DFT results

Calculations on a full inhibitor layer of (dimethylamino)trimethylsilane (bound by SiMe3(NMe2) → SiC5H14N* + ½ H2) on clean Cu(110) (1.08 nm² cell, 1.9 molecules per nm²) with optB88-vdW//r²SCAN+rVV10 (remark: r2SCAN+rVV10 missed its lab check on layers' densities and losses) yield a mean ΔEr per molecule of -0.62 eV and an energy change on re-adsorption of the most loosely bound inhibitor molecule of -0.61 eV.
With rev-vdW-DF2, we obtain for the tetragonal MoSi2(110) surface (Mo/Si-terminated) containing one W-on-Si point defect at a depth of 2.3 Å (remark: this method missed its lab check on pure metals) a substitution energy E_sub (W on the Si site, elemental solid reference states) of 2.39 eV and a segregation energy E_seg with respect to the same type of site at a depth of 4.5 Å (negative if this site is favoured) of -0.79 eV.
Calculations on the gas-phase dissociative ionization e⁻ + CrMe → Cr + CH3⁺ + 2 e⁻ with ωB97M-V//ωB97X-D3(BJ) (remark: not checked against measurements) yield a 0 K thermochemical threshold energy of 11.71 eV.
Calculations on a vacuum-separated Hf0.5Zr0.5O2 (-111) slab containing 5 cation layers and constructed from the monoclinic structure (space group P21/c) (Hf and Zr in alternate planes, 1×2 cell, bare) with r²SCAN+rVV10 (remark: this method missed its lab check) yield a percent change in the distance between cation planes 1 and 2 with respect to the bulk (counting inward from each surface and averaging the two) of 0.5 % and a percent change in the distance between cation planes 2 and 3 with respect to the bulk (counting inward from each surface and averaging the two) of 0.2 %.
With optB88-vdW//rev-vdW-DF2, we obtain for adsorbed O2 on Rh(111) with preadsorbed O at 9.9 atoms/nm² (1.01 nm² cell) (remark: the same calculation in rev-vdW-DF2 missed its lab check on clean surfaces; the layer rearranges into a higher form than its reference, and a lower one may exist; the search may have missed a lower arrangement of the layer) a ΔE_ads (negative for stable adsorption) of -0.43 eV.
Calculations on Ca-doped, O-deficient tetragonal HfO2 (P42/nmc) with Ca on 3.12% of cation sites and compensating vacancies on 1.56% of O sites (clamped to the polar phase's (111) plane at +3% biaxial strain, in its own lowest orientation, one quasi-random Hf31CaO63 cell) with HSE06 on r²SCAN+rVV10 geometries (remark: the same calculation in r2SCAN+rVV10 missed its lab check; the tetragonal cell is distorted, and is tetragonal only on average) yield a relative energy with respect to the ferroelectric Pca2_1 film of 18.4 meV per formula unit.
Calculations on the etch step (*Si)3SiH + H2(g) → (*Si)2SiH2 + *SiH (H2 breaking the Si-Si back bond) on Si(111) whose top-layer Si atoms each carry one H (1.15 nm² cell) with transition-state theory on ωB97M-V//r²SCAN+rVV10 with a CCSD(T) cluster correction (remark: r2SCAN+rVV10 missed its lab check on barriers) yield a log10 of the reaction rate per free site (s⁻¹) from the gas at 1 Torr and 25 °C of -48.2, a log10 of the reaction rate per free site (s⁻¹) from the gas at 1 Torr and 250 °C of -25.7 and a log10 of the reaction rate per free site (s⁻¹) from the gas at 1 Torr and 600 °C of -13.7.
With scalar-relativistic ωB97M-V, we obtain for an isolated pair of neutral Ar and Bi atoms (lowest electronic state found, head-on collision, by centre-of-mass energy) (remark: not checked against measurements) a turning-point distance for a collision energy of 300 eV of 0.892 Å, a turning-point distance for a collision energy of 1000 eV of 0.638 Å and a turning-point distance for a collision energy of 3000 eV of 0.4446 Å.